Calculated properties

Crystal & Space group & Functional & Remark & Result \\
\hline
AgO5PPd & P-1 & r2SCAN meta-GGA & may be too low, without LO-TO splitting & highest phonon frequency 1050 cm-1 \\
ScGaO3 & R-3 & r2SCAN meta-GGA & - & highest phonon frequency 718 cm-1; highest longitudinal phonon frequency at gamma 718 cm-1; mean phonon frequency 372 cm-1; Debye temperature of the mean phonon frequency 713 K; widest phonon gap 0 cm-1; zero point energy 69.1 meV/atom \\
Ti3NbN4 & Pm-3m & r2SCAN meta-GGA & - & highest phonon frequency 645 cm-1; mean phonon frequency 363 cm-1; Debye temperature of the mean phonon frequency 697 K; widest phonon gap 206 cm-1; zero point energy 67.5 meV/atom; isochoric specific heat at 298 K 0.518 J/(g K) \\
Ga3La3O12Y2 & Ia-3d & r2SCAN meta-GGA & - & highest phonon frequency 685 cm-1; mean phonon frequency 322 cm-1; Debye temperature of the mean phonon frequency 618 K; widest phonon gap 8 cm-1; zero point energy 59.9 meV/atom; isochoric specific heat at 298 K 0.401 J/(g K) \\